Relaxed structures from a DFT study of the reaction O-SiF3* + H2O → O-SiF2(OH)* + HF (co-reactant's ligand exchange; following O-H* + SiF4 → O-SiF3* + HF; the grafted Si is bonded to one O of the surface) on α-cristobalite SiO2(101) with 4.9 single silanols per nm²

They can include metastable forms, forms that only their symmetry keeps from distorting, and reference structures, such as a clean host or a free molecule. Many lattices were held, and may come from another functional. Learned potentials proposed many of the starting structures, and made any amorphous part.

A slab (3 F, 17 H, 65 O and 33 Si atoms), relaxed in r2SCAN+rVV10 with the first 40 atoms held:
118
Lattice="12.8567 0 0 -2.0524 12.6918 0 0 0 25" pbc="T T F"
H 7.08 2.814 6
H 3.353 5.987 6
H -0.375 9.16 6
H 8.755 12.333 6
H 1.73 0.184 6.474
H 10.859 3.357 6.474
H 7.132 6.53 6.474
H 3.405 9.703 6.474
O 5.86 1.102 7.332
O 2.133 4.275 7.332
O 11.262 7.448 7.332
O 7.535 10.621 7.332
Si 6.589 2.542 7.355
Si 2.862 5.715 7.355
Si -0.866 8.888 7.355
Si 8.264 12.061 7.355
Si 2.254 0.294 7.843
O 9.266 0.518 7.774
Si 11.383 3.467 7.843
O 5.539 3.691 7.774
Si 7.656 6.64 7.843
O 1.812 6.864 7.774
Si 3.929 9.813 7.843
O 10.942 10.037 7.774
O 0 2.816 7.898
O 9.129 5.989 7.898
O 5.402 9.162 7.898
O 1.675 12.335 7.898
Si 5.232 0.017 8.345
O 2.383 1.84 8.29
Si 1.505 3.19 8.345
O 11.512 5.013 8.29
Si 10.634 6.363 8.345
O 7.785 8.186 8.29
Si 6.907 9.536 8.345
O 4.058 11.358 8.29
O 7.806 2.577 8.414
O 4.078 5.75 8.414
O 0.351 8.923 8.414
O 9.48 12.096 8.414
Si 9.104 1.721 8.847
Si 5.379 4.893 8.846
O 10.411 2.671 8.867
O 6.681 5.849 8.865
Si 1.652 8.066 8.854
O 2.955 9.021 8.865
Si 10.777 11.236 8.853
O -0.776 12.192 8.869
O 5.247 0.657 9.827
O 1.545 3.797 9.842
O 10.69 6.997 9.828
O 6.913 10.182 9.827
O 8.885 1.158 10.345
O 5.192 4.293 10.331
O 10.548 10.657 10.343
O 1.471 7.486 10.351
O 9.27 5.275 11.2
Si 4.606 0.395 11.285
O 0.131 2.132 11.315
Si 0.923 3.546 11.305
Si 10.035 6.702 11.267
O 5.52 8.499 11.271
Si 6.297 9.915 11.294
O 1.788 11.664 11.255
O -0.113 4.745 11.634
O 8.996 7.881 11.623
O 3.596 1.597 11.662
O 5.282 11.109 11.689
Si 5.72 4.505 11.845
Si 9.433 1.331 11.855
Si 1.992 7.701 11.873
Si 11.084 10.796 11.865
O 10.893 0.666 11.996
O 7.191 3.863 12.044
O -0.294 10.175 11.99
O 3.452 7.05 12.084
O 5.858 6.069 12.209
O 9.591 2.885 12.286
Si 8.724 4.251 12.334
O 2.106 9.258 12.26
O -1.656 12.352 12.303
O 5.797 0.432 12.384
Si 12.42 1.036 12.364
O 2.074 3.571 12.439
O 11.186 6.687 12.408
Si 4.995 7.427 12.377
O 7.496 9.926 12.377
Si 1.223 10.611 12.366
O 8.4 0.574 12.839
Si 3.419 2.741 12.803
O 4.689 3.743 12.82
Si -0.303 5.897 12.753
O 0.943 6.915 12.833
Si 8.78 9.022 12.757
O 10.076 9.985 12.837
Si 5.067 12.287 12.768
O 8.88 4.967 13.797
O 1.396 11.251 13.827
O -0.254 1.576 13.894
O 5.149 8.029 13.871
H -0.323 2.521 14.074
H 9.732 4.852 14.233
O -0.514 5.142 14.193
H 6.044 8.171 14.206
O 8.418 8.307 14.174
O 4.836 11.654 14.242
O 3.188 2.113 14.275
H 8.675 7.382 14.269
H 0.64 11.66 14.323
H 3.858 1.507 14.614
H 1.014 0.382 14.814
H 0.048 5.429 14.918
O -0.54 12.37 15.263
F 5.032 0.208 15.627
Si 4.039 11.722 15.615
H 1.937 0.12 16.005
F 3.319 10.382 15.963
F 5.034 12.035 16.787

A slab (3 F, 17 H, 65 O and 33 Si atoms), relaxed in r2SCAN+rVV10 with the first 40 atoms held:
118
Lattice="12.8567 0 0 -2.0524 12.6918 0 0 0 25" pbc="T T F"
H 7.08 2.814 6
H 3.353 5.987 6
H -0.375 9.16 6
H 8.755 12.333 6
H 1.73 0.184 6.474
H 10.859 3.357 6.474
H 7.132 6.53 6.474
H 3.405 9.703 6.474
O 5.86 1.102 7.332
O 2.133 4.275 7.332
O 11.262 7.448 7.332
O 7.535 10.621 7.332
Si 6.589 2.542 7.355
Si 2.862 5.715 7.355
Si -0.866 8.888 7.355
Si 8.264 12.061 7.355
Si 2.254 0.294 7.843
O 9.266 0.518 7.774
Si 11.383 3.467 7.843
O 5.539 3.691 7.774
Si 7.656 6.64 7.843
O 1.812 6.864 7.774
Si 3.929 9.813 7.843
O 10.942 10.037 7.774
O 0 2.816 7.898
O 9.129 5.989 7.898
O 5.402 9.162 7.898
O 1.675 12.335 7.898
Si 5.232 0.017 8.345
O 2.383 1.84 8.29
Si 1.505 3.19 8.345
O 11.512 5.013 8.29
Si 10.634 6.363 8.345
O 7.785 8.186 8.29
Si 6.907 9.536 8.345
O 4.058 11.358 8.29
O 7.806 2.577 8.414
O 4.078 5.75 8.414
O 0.351 8.923 8.414
O 9.48 12.096 8.414
Si 9.101 1.719 8.843
Si 5.383 4.893 8.847
O 10.411 2.667 8.868
O 6.68 5.854 8.865
Si 1.651 8.065 8.853
O 2.953 9.024 8.867
Si 10.777 11.237 8.854
O -0.773 12.191 8.868
O 5.25 0.65 9.832
O 1.525 3.788 9.848
O 10.694 7.023 9.814
O 6.918 10.188 9.824
O 8.848 1.135 10.323
O 5.229 4.294 10.34
O 1.473 7.477 10.347
O 10.566 10.652 10.344
O 9.331 5.289 11.202
Si 4.647 0.417 11.305
Si 0.939 3.566 11.335
Si 10.06 6.732 11.263
O 5.525 8.512 11.265
Si 6.313 9.921 11.294
O 1.803 11.7 11.322
O 0.215 2.13 11.431
O 8.999 7.893 11.623
O 3.647 1.623 11.692
O -0.086 4.764 11.679
O 5.295 11.111 11.702
O 10.926 0.615 11.839
Si 9.478 1.31 11.802
Si 5.792 4.525 11.843
Si 2.001 7.668 11.867
Si 11.104 10.81 11.865
O -0.272 10.172 11.989
O 7.26 3.894 12.059
O 3.473 7.035 12.061
O 9.649 2.865 12.197
O 5.898 6.091 12.196
Si 8.813 4.24 12.328
O 2.119 9.234 12.256
O -1.628 12.357 12.303
O 5.85 0.454 12.389
Si 12.392 1.017 12.403
O 2.151 3.655 12.415
O 11.223 6.77 12.385
Si 5.008 7.431 12.364
O 7.509 9.933 12.379
Si 1.245 10.587 12.354
O 8.467 0.572 12.83
Si 3.475 2.807 12.779
O 4.771 3.761 12.835
Si -0.318 5.921 12.795
O 0.968 6.903 12.848
Si 8.798 9.035 12.757
O 10.1 9.99 12.837
Si 5.125 12.307 12.765
O 9.026 4.901 13.802
O 1.41 11.258 13.829
O 12.206 1.523 13.914
O 5.147 8.03 13.862
H 9.93 4.86 14.15
O -0.67 5.288 14.243
H 6.043 8.16 14.199
O 8.431 8.34 14.183
O 3.184 2.22 14.277
H 8.785 7.458 14.345
O 4.896 11.696 14.258
H -0.045 2.119 14.393
H -0.042 4.654 14.64
H 1.373 10.671 14.59
H 3.795 1.574 14.654
H 1.81 2.95 15.077
O 0.913 3.267 15.329
F 5.184 0.448 15.562
Si 4.094 11.883 15.609
F 3.209 10.633 15.957
H 0.831 3.129 16.277
F 5.068 12.109 16.814

A slab (3 F, 15 H, 64 O and 33 Si atoms), relaxed in r2SCAN+rVV10 with the first 40 atoms held:
115
Lattice="12.8567 0 0 -2.0524 12.6918 0 0 0 25" pbc="T T F"
H 7.08 2.814 6
H 3.353 5.987 6
H -0.375 9.16 6
H 8.755 12.333 6
H 1.73 0.184 6.474
H 10.859 3.357 6.474
H 7.132 6.53 6.474
H 3.405 9.703 6.474
O 5.86 1.102 7.332
O 2.133 4.275 7.332
O 11.262 7.448 7.332
O 7.535 10.621 7.332
Si 6.589 2.542 7.355
Si 2.862 5.715 7.355
Si -0.866 8.888 7.355
Si 8.264 12.061 7.355
Si 2.254 0.294 7.843
O 9.266 0.518 7.774
Si 11.383 3.467 7.843
O 5.539 3.691 7.774
Si 7.656 6.64 7.843
O 1.812 6.864 7.774
Si 3.929 9.813 7.843
O 10.942 10.037 7.774
O 0 2.816 7.898
O 9.129 5.989 7.898
O 5.402 9.162 7.898
O 1.675 12.335 7.898
Si 5.232 0.017 8.345
O 2.383 1.84 8.29
Si 1.505 3.19 8.345
O 11.512 5.013 8.29
Si 10.634 6.363 8.345
O 7.785 8.186 8.29
Si 6.907 9.536 8.345
O 4.058 11.358 8.29
O 7.806 2.577 8.414
O 4.078 5.75 8.414
O 0.351 8.923 8.414
O 9.48 12.096 8.414
Si 9.109 1.721 8.848
Si 10.778 11.239 8.846
O 10.409 2.677 8.865
Si 5.377 4.891 8.853
O 6.679 5.848 8.866
Si 1.648 8.065 8.85
O 2.953 9.019 8.87
O -0.77 12.189 8.867
O 5.266 0.634 9.838
O 1.559 3.843 9.817
O 10.654 7.008 9.824
O 6.909 10.151 9.842
O 8.947 1.131 10.343
O 5.183 4.3 10.344
O 1.421 7.491 10.343
O 10.555 10.664 10.336
O 0.172 2.113 11.199
Si 4.647 0.379 11.303
Si 0.91 3.553 11.259
O 9.224 5.349 11.255
Si 10.017 6.759 11.285
O 5.5 8.501 11.333
Si 6.311 9.902 11.32
O 1.855 11.631 11.308
O -0.142 4.723 11.61
O 3.609 1.56 11.659
O 9.015 7.967 11.655
O 5.303 11.117 11.696
Si -1.745 10.841 11.843
Si 9.487 1.369 11.852
Si 5.708 4.487 11.866
Si 1.944 7.627 11.867
O 3.419 6.995 12.008
O -0.28 10.168 11.962
O 10.95 0.732 12.083
O 7.179 3.852 12.051
O 9.603 2.934 12.209
O -1.574 12.398 12.242
Si 12.501 1.086 12.343
O 5.825 6.05 12.255
O 2.077 9.179 12.324
Si 1.235 10.56 12.347
O 5.827 0.426 12.414
O 2.074 3.579 12.383
Si 8.707 4.274 12.358
O 11.204 6.745 12.383
Si 4.942 7.393 12.381
O 7.495 9.929 12.414
O 8.443 0.61 12.827
Si 3.389 2.723 12.77
O 4.677 3.696 12.834
Si -0.362 5.85 12.756
O 0.927 6.829 12.837
Si 8.829 9.096 12.811
O 10.102 10.093 12.848
Si 5.129 12.311 12.765
O -0.142 1.782 13.802
O 1.365 11.282 13.805
O 8.813 4.89 13.852
O 5.12 7.925 13.903
H 0.761 1.75 14.153
O 3.022 2.066 14.214
O -0.696 5.135 14.175
H 9.693 5.08 14.201
H -0.424 4.215 14.284
H 4.436 8.468 14.309
O 8.711 8.464 14.29
O 4.965 11.681 14.254
H 3.57 1.343 14.541
H 7.948 7.911 14.483
H 1.027 10.809 14.571
F 3.489 9.893 15.423
Si 4.177 11.311 15.569
F 3.056 12.353 15.924
F 5.144 11.215 16.794

A slab (2 F, 16 H, 65 O and 33 Si atoms), relaxed in r2SCAN+rVV10 with the first 40 atoms held:
116
Lattice="12.8567 0 0 -2.0524 12.6918 0 0 0 25" pbc="T T F"
H 7.08 2.814 6
H 3.353 5.987 6
H -0.375 9.16 6
H 8.755 12.333 6
H 1.73 0.184 6.474
H 10.859 3.357 6.474
H 7.132 6.53 6.474
H 3.405 9.703 6.474
O 5.86 1.102 7.332
O 2.133 4.275 7.332
O 11.262 7.448 7.332
O 7.535 10.621 7.332
Si 6.589 2.542 7.355
Si 2.862 5.715 7.355
Si -0.866 8.888 7.355
Si 8.264 12.061 7.355
Si 2.254 0.294 7.843
O 9.266 0.518 7.774
Si 11.383 3.467 7.843
O 5.539 3.691 7.774
Si 7.656 6.64 7.843
O 1.812 6.864 7.774
Si 3.929 9.813 7.843
O 10.942 10.037 7.774
O 0 2.816 7.898
O 9.129 5.989 7.898
O 5.402 9.162 7.898
O 1.675 12.335 7.898
Si 5.232 0.017 8.345
O 2.383 1.84 8.29
Si 1.505 3.19 8.345
O 11.512 5.013 8.29
Si 10.634 6.363 8.345
O 7.785 8.186 8.29
Si 6.907 9.536 8.345
O 4.058 11.358 8.29
O 7.806 2.577 8.414
O 4.078 5.75 8.414
O 0.351 8.923 8.414
O 9.48 12.096 8.414
Si 9.11 1.723 8.847
O 10.41 2.679 8.864
Si 5.379 4.893 8.855
O 6.679 5.85 8.865
Si 1.649 8.065 8.852
O 2.954 9.018 8.869
Si 10.775 11.237 8.852
O -0.773 12.186 8.868
O 5.258 0.62 9.846
O 1.544 3.834 9.822
O 10.676 7.021 9.814
O 6.902 10.162 9.835
O 8.947 1.149 10.345
O 1.441 7.478 10.343
O 10.521 10.666 10.34
O 5.198 4.322 10.357
O 0.16 2.111 11.227
O 9.194 5.355 11.186
Si 9.996 6.76 11.247
Si 4.611 0.384 11.305
Si 0.895 3.554 11.268
O 5.469 8.537 11.325
Si 6.277 9.943 11.303
O 1.755 11.671 11.305
O 3.608 1.607 11.637
O -0.159 4.731 11.609
O 8.98 7.963 11.589
O 5.288 11.167 11.668
Si 9.46 1.398 11.861
Si 5.69 4.524 11.889
Si 1.918 7.657 11.878
Si 11.063 10.824 11.857
O -0.327 10.166 11.956
O 10.917 0.761 12.114
O 7.167 3.918 12.12
O 3.395 7.04 12.092
O 9.584 2.967 12.217
Si 8.712 4.319 12.343
O 5.796 6.093 12.274
O 2.046 9.214 12.291
O -1.638 12.379 12.272
O 5.774 0.408 12.436
Si 12.475 1.088 12.372
O 2.057 3.6 12.392
O 11.152 6.743 12.377
Si 4.923 7.443 12.39
O 7.462 9.956 12.4
Si 1.18 10.581 12.362
Si -0.395 5.865 12.743
O 8.389 0.666 12.818
Si 3.376 2.742 12.772
O 4.653 3.734 12.846
O 0.882 6.856 12.828
Si 8.761 9.065 12.758
O 10.048 10.042 12.847
Si 5.102 12.329 12.779
O -0.154 1.783 13.828
O 8.94 5.02 13.798
O 1.277 11.225 13.844
O 5.029 8.066 13.904
H 9.842 4.964 14.149
H 0.743 1.721 14.187
O 3.013 2.064 14.204
O -0.763 5.156 14.162
O 8.401 8.322 14.16
H -0.386 4.284 14.334
H 8.73 7.423 14.285
H 5.927 8.156 14.257
O 5.015 11.681 14.253
H 3.544 1.325 14.525
H 1.705 10.664 14.51
H 3.789 9.162 14.836
O 3.329 9.886 15.305
Si 4.176 11.239 15.539
F 3.127 12.357 15.918
F 5.168 11.101 16.748

A slab (2 F, 16 H, 65 O and 33 Si atoms), relaxed in r2SCAN+rVV10 with the first 40 atoms held:
116
Lattice="12.8567 0 0 -2.0524 12.6918 0 0 0 25" pbc="T T F"
H 7.08 2.814 6
H 3.353 5.987 6
H -0.375 9.16 6
H 8.755 12.333 6
H 1.73 0.184 6.474
H 10.859 3.357 6.474
H 7.132 6.53 6.474
H 3.405 9.703 6.474
O 5.86 1.102 7.332
O 2.133 4.275 7.332
O 11.262 7.448 7.332
O 7.535 10.621 7.332
Si 6.589 2.542 7.355
Si 2.862 5.715 7.355
Si -0.866 8.888 7.355
Si 8.264 12.061 7.355
Si 2.254 0.294 7.843
O 9.266 0.518 7.774
Si 11.383 3.467 7.843
O 5.539 3.691 7.774
Si 7.656 6.64 7.843
O 1.812 6.864 7.774
Si 3.929 9.813 7.843
O 10.942 10.037 7.774
O 0 2.816 7.898
O 9.129 5.989 7.898
O 5.402 9.162 7.898
O 1.675 12.335 7.898
Si 5.232 0.017 8.345
O 2.383 1.84 8.29
Si 1.505 3.19 8.345
O 11.512 5.013 8.29
Si 10.634 6.363 8.345
O 7.785 8.186 8.29
Si 6.907 9.536 8.345
O 4.058 11.358 8.29
O 7.806 2.577 8.414
O 4.078 5.75 8.414
O 0.351 8.923 8.414
O 9.48 12.096 8.414
Si 10.775 11.238 8.847
Si 9.111 1.722 8.851
O 10.411 2.678 8.864
Si 5.379 4.892 8.854
O 6.679 5.85 8.863
Si 1.649 8.063 8.851
O 2.95 9.023 8.87
O -0.77 12.184 8.87
O 5.214 0.613 9.845
O 1.559 3.847 9.815
O 10.692 7.024 9.812
O 6.9 10.176 9.833
O 5.209 4.302 10.349
O 1.444 7.467 10.338
O 10.521 10.663 10.333
O 8.959 1.154 10.357
O 0.244 2.092 11.226
O 9.25 5.33 11.183
Si 10.032 6.745 11.25
Si 4.658 0.439 11.346
Si 0.934 3.556 11.268
O 5.502 8.537 11.32
Si 6.307 9.939 11.317
O 1.847 11.705 11.502
O -0.15 4.704 11.615
O 9.008 7.937 11.601
O 3.637 1.634 11.697
O 5.318 11.151 11.731
Si 11.088 10.809 11.837
Si 9.515 1.385 11.864
Si 5.733 4.529 11.869
Si 1.965 7.617 11.863
O -0.296 10.141 11.9
O 3.445 7.007 12.03
O 10.985 0.762 12.074
O 7.206 3.901 12.086
O 9.622 2.951 12.239
O 5.864 6.099 12.217
Si 8.745 4.303 12.337
O 2.069 9.179 12.283
O -1.584 12.356 12.269
O 5.904 0.531 12.368
Si 12.539 1.074 12.363
O 2.095 3.641 12.388
O 11.199 6.742 12.372
Si 4.964 7.432 12.384
O 7.515 9.948 12.391
Si 1.194 10.525 12.375
Si -0.361 5.85 12.743
Si 3.412 2.799 12.812
O 0.933 6.821 12.824
Si 8.804 9.048 12.764
O 10.099 10.022 12.844
Si 5.15 12.356 12.792
O 8.499 0.616 12.85
O 4.701 3.773 12.856
O -0.1 1.757 13.824
O 8.949 5.021 13.788
O 5.017 8.009 13.893
O 1.171 11.05 13.937
H 0.803 1.74 14.175
H 9.841 4.955 14.162
O -0.735 5.162 14.171
O 8.489 8.322 14.18
O 3.043 2.178 14.26
H 8.705 7.384 14.255
H 5.875 8.215 14.282
O 4.889 11.783 14.284
H -0.335 4.307 14.372
H 0.808 10.43 14.579
H 3.697 1.626 14.728
H 2.053 12.208 14.789
O 4.674 0.149 15.286
Si 4.112 12.295 15.598
F 6.944 0.785 16.278
F 4.072 11.09 16.608

A slab (2 F, 16 H, 65 O and 33 Si atoms), relaxed in r2SCAN+rVV10 with the first 40 atoms held:
116
Lattice="12.8567 0 0 -2.0524 12.6918 0 0 0 25" pbc="T T F"
H 7.08 2.814 6
H 3.353 5.987 6
H -0.375 9.16 6
H 8.755 12.333 6
H 1.73 0.184 6.474
H 10.859 3.357 6.474
H 7.132 6.53 6.474
H 3.405 9.703 6.474
O 5.86 1.102 7.332
O 2.133 4.275 7.332
O 11.262 7.448 7.332
O 7.535 10.621 7.332
Si 6.589 2.542 7.355
Si 2.862 5.715 7.355
Si -0.866 8.888 7.355
Si 8.264 12.061 7.355
Si 2.254 0.294 7.843
O 9.266 0.518 7.774
Si 11.383 3.467 7.843
O 5.539 3.691 7.774
Si 7.656 6.64 7.843
O 1.812 6.864 7.774
Si 3.929 9.813 7.843
O 10.942 10.037 7.774
O 0 2.816 7.898
O 9.129 5.989 7.898
O 5.402 9.162 7.898
O 1.675 12.335 7.898
Si 5.232 0.017 8.345
O 2.383 1.84 8.29
Si 1.505 3.19 8.345
O 11.512 5.013 8.29
Si 10.634 6.363 8.345
O 7.785 8.186 8.29
Si 6.907 9.536 8.345
O 4.058 11.358 8.29
O 7.806 2.577 8.414
O 4.078 5.75 8.414
O 0.351 8.923 8.414
O 9.48 12.096 8.414
Si 9.11 1.723 8.848
Si 10.779 11.239 8.848
O 10.41 2.68 8.864
Si 5.378 4.892 8.858
O 6.68 5.85 8.865
Si 1.643 8.063 8.85
O 2.954 9.013 8.87
O -0.771 12.19 8.867
O 5.28 0.617 9.847
O 1.552 3.841 9.817
O 10.665 7.026 9.815
O 6.912 10.126 9.85
O 8.955 1.154 10.35
O 1.365 7.489 10.331
O 10.555 10.668 10.341
O 5.202 4.313 10.358
O 0.169 2.104 11.203
O 9.218 5.345 11.197
Si 4.652 0.358 11.31
Si 0.907 3.545 11.259
Si 10.02 6.748 11.261
Si 6.309 9.92 11.331
O 1.832 11.625 11.297
O 5.523 8.517 11.434
O 3.62 1.553 11.646
O -0.154 4.708 11.615
O 9.003 7.943 11.649
O 5.323 11.155 11.666
Si 1.933 7.609 11.841
Si -1.734 10.843 11.846
Si 9.476 1.394 11.866
Si 5.693 4.511 11.893
O 3.403 6.957 11.871
O -0.274 10.174 11.967
O 10.937 0.755 12.108
O 7.178 3.908 12.109
O 9.596 2.961 12.235
Si 8.717 4.311 12.349
O 5.785 6.066 12.305
O 2.072 9.157 12.301
O -1.594 12.396 12.262
Si 12.492 1.092 12.359
O 2.075 3.574 12.377
O 11.192 6.74 12.374
Si 4.864 7.396 12.416
O 7.522 9.982 12.411
Si 1.251 10.544 12.352
O 5.804 0.38 12.453
Si -0.369 5.846 12.748
O 8.412 0.655 12.823
Si 3.387 2.708 12.76
O 4.67 3.685 12.839
O 0.927 6.81 12.83
Si 8.83 9.099 12.761
O 10.113 10.067 12.843
Si 5.132 12.304 12.788
O -0.134 1.796 13.811
O 8.93 5.023 13.802
O 1.388 11.25 13.815
O 4.675 7.9 13.924
H 0.772 1.756 14.154
O 3.007 2.025 14.19
H 9.831 4.976 14.157
O -0.749 5.144 14.168
O 8.559 8.433 14.235
H -0.393 4.262 14.334
H 8.636 7.472 14.308
O 5.05 11.631 14.26
H 3.476 1.218 14.433
H 5.298 8.462 14.422
H 1.466 10.675 14.581
H 7.208 9.189 15.057
O 6.326 9.529 15.326
Si 6.032 11.111 15.424
F 7.391 11.909 15.401
F 5.31 11.398 16.789

A slab (2 F, 16 H, 65 O and 33 Si atoms), relaxed in r2SCAN+rVV10 with the first 40 atoms held:
116
Lattice="12.8567 0 0 -2.0524 12.6918 0 0 0 25" pbc="T T F"
H 7.08 2.814 6
H 3.353 5.987 6
H -0.375 9.16 6
H 8.755 12.333 6
H 1.73 0.184 6.474
H 10.859 3.357 6.474
H 7.132 6.53 6.474
H 3.405 9.703 6.474
O 5.86 1.102 7.332
O 2.133 4.275 7.332
O 11.262 7.448 7.332
O 7.535 10.621 7.332
Si 6.589 2.542 7.355
Si 2.862 5.715 7.355
Si -0.866 8.888 7.355
Si 8.264 12.061 7.355
Si 2.254 0.294 7.843
O 9.266 0.518 7.774
Si 11.383 3.467 7.843
O 5.539 3.691 7.774
Si 7.656 6.64 7.843
O 1.812 6.864 7.774
Si 3.929 9.813 7.843
O 10.942 10.037 7.774
O 0 2.816 7.898
O 9.129 5.989 7.898
O 5.402 9.162 7.898
O 1.675 12.335 7.898
Si 5.232 0.017 8.345
O 2.383 1.84 8.29
Si 1.505 3.19 8.345
O 11.512 5.013 8.29
Si 10.634 6.363 8.345
O 7.785 8.186 8.29
Si 6.907 9.536 8.345
O 4.058 11.358 8.29
O 7.806 2.577 8.414
O 4.078 5.75 8.414
O 0.351 8.923 8.414
O 9.48 12.096 8.414
Si 9.111 1.722 8.846
O 10.409 2.68 8.864
Si 5.379 4.893 8.854
O 6.679 5.851 8.866
Si 1.65 8.065 8.851
O 2.955 9.019 8.869
Si 10.776 11.237 8.851
O -0.772 12.187 8.868
O 5.257 0.622 9.845
O 1.541 3.834 9.823
O 10.672 7.022 9.815
O 6.902 10.166 9.833
O 8.949 1.141 10.342
O 1.445 7.479 10.344
O 10.526 10.663 10.339
O 5.2 4.318 10.354
O 0.148 2.123 11.236
O 9.186 5.365 11.195
Si 9.991 6.768 11.249
Si 4.608 0.392 11.305
Si 0.891 3.562 11.27
O 5.465 8.546 11.323
Si 6.273 9.952 11.3
O 1.749 11.681 11.308
O 3.608 1.617 11.632
O -0.156 4.746 11.61
O 8.98 7.975 11.591
O 5.283 11.176 11.662
Si 9.46 1.397 11.857
Si 5.691 4.525 11.886
Si 1.922 7.665 11.878
Si 11.066 10.829 11.856
O -0.325 10.169 11.967
O 10.915 0.758 12.12
O 7.166 3.918 12.127
O 3.397 7.045 12.099
O 9.586 2.969 12.197
Si 8.713 4.317 12.344
O 5.8 6.097 12.259
O 2.052 9.223 12.284
O -1.634 12.386 12.261
O 5.771 0.417 12.436
Si 12.471 1.09 12.375
O 2.054 3.607 12.395
O 11.149 6.753 12.379
Si 4.928 7.446 12.386
O 7.457 9.969 12.397
Si 1.183 10.587 12.366
Si -0.396 5.88 12.743
O 8.385 0.674 12.816
Si 3.375 2.75 12.77
O 4.649 3.744 12.844
O 0.882 6.871 12.83
Si 8.758 9.08 12.757
O 10.047 10.054 12.847
Si 5.098 12.336 12.776
O -0.156 1.771 13.836
O 8.947 4.998 13.806
O 5.047 8.06 13.903
O 1.288 11.224 13.851
H 9.853 4.948 14.148
H 0.742 1.709 14.193
O 3.016 2.068 14.201
O -0.766 5.177 14.165
H 5.948 8.152 14.247
O 8.385 8.348 14.161
O 5.014 11.687 14.248
H 8.76 7.476 14.327
H -0.353 4.33 14.369
H 3.546 1.327 14.517
H 1.725 10.658 14.507
H 3.808 9.138 14.817
O 3.345 9.862 15.282
Si 4.2 11.206 15.536
F 3.162 12.312 15.97
F 5.224 11.028 16.714

A slab (2 F, 16 H, 65 O and 33 Si atoms), relaxed in r2SCAN+rVV10 with the first 40 atoms held:
116
Lattice="12.8567 0 0 -2.0524 12.6918 0 0 0 25" pbc="T T F"
H 7.08 2.814 6
H 3.353 5.987 6
H -0.375 9.16 6
H 8.755 12.333 6
H 1.73 0.184 6.474
H 10.859 3.357 6.474
H 7.132 6.53 6.474
H 3.405 9.703 6.474
O 5.86 1.102 7.332
O 2.133 4.275 7.332
O 11.262 7.448 7.332
O 7.535 10.621 7.332
Si 6.589 2.542 7.355
Si 2.862 5.715 7.355
Si -0.866 8.888 7.355
Si 8.264 12.061 7.355
Si 2.254 0.294 7.843
O 9.266 0.518 7.774
Si 11.383 3.467 7.843
O 5.539 3.691 7.774
Si 7.656 6.64 7.843
O 1.812 6.864 7.774
Si 3.929 9.813 7.843
O 10.942 10.037 7.774
O 0 2.816 7.898
O 9.129 5.989 7.898
O 5.402 9.162 7.898
O 1.675 12.335 7.898
Si 5.232 0.017 8.345
O 2.383 1.84 8.29
Si 1.505 3.19 8.345
O 11.512 5.013 8.29
Si 10.634 6.363 8.345
O 7.785 8.186 8.29
Si 6.907 9.536 8.345
O 4.058 11.358 8.29
O 7.806 2.577 8.414
O 4.078 5.75 8.414
O 0.351 8.923 8.414
O 9.48 12.096 8.414
Si 9.11 1.723 8.848
Si 1.643 8.063 8.85
Si 10.779 11.239 8.848
O 10.41 2.679 8.864
Si 5.378 4.892 8.858
O 6.68 5.85 8.865
O 2.955 9.013 8.87
O -0.771 12.19 8.868
O 5.281 0.618 9.847
O 1.552 3.841 9.818
O 10.665 7.026 9.816
O 6.912 10.128 9.849
O 8.954 1.154 10.35
O 1.364 7.489 10.331
O 10.556 10.668 10.342
O 5.201 4.314 10.357
O 0.17 2.103 11.204
O 9.221 5.342 11.197
Si 4.652 0.357 11.309
Si 0.908 3.544 11.26
Si 10.021 6.746 11.261
Si 6.31 9.917 11.33
O 1.832 11.624 11.295
O 5.526 8.514 11.429
O 3.619 1.551 11.645
O -0.153 4.707 11.616
O 9.002 7.939 11.651
O 5.321 11.15 11.667
Si 1.933 7.608 11.839
Si -1.733 10.843 11.847
Si 9.475 1.391 11.866
Si 5.693 4.509 11.893
O 3.403 6.956 11.867
O -0.273 10.176 11.968
O 10.937 0.753 12.107
O 7.177 3.907 12.106
O 9.594 2.957 12.238
Si 8.717 4.309 12.348
O 5.784 6.065 12.306
O 2.073 9.156 12.3
O -1.595 12.396 12.264
Si 12.492 1.092 12.36
O 2.076 3.574 12.377
O 11.193 6.738 12.374
Si 4.864 7.396 12.413
O 7.522 9.98 12.41
Si 1.253 10.544 12.352
O 5.805 0.379 12.451
Si -0.368 5.845 12.749
O 8.414 0.648 12.824
Si 3.387 2.706 12.76
O 4.67 3.683 12.839
O 0.928 6.81 12.83
Si 8.83 9.097 12.762
O 10.113 10.065 12.843
Si 5.131 12.301 12.788
O -0.137 1.796 13.811
O 8.927 5.022 13.802
O 1.391 11.246 13.817
O 4.673 7.905 13.918
H 0.768 1.755 14.157
O 3.008 2.022 14.19
H 9.827 4.975 14.158
O -0.747 5.143 14.169
O 8.56 8.435 14.236
H -0.395 4.259 14.332
H 8.633 7.473 14.311
O 5.041 11.628 14.259
H 3.469 1.209 14.426
H 5.3 8.461 14.418
H 1.52 10.671 14.576
H 7.208 9.202 15.059
O 6.321 9.529 15.326
Si 5.99 11.103 15.446
F 7.328 11.932 15.493
F 5.207 11.338 16.787
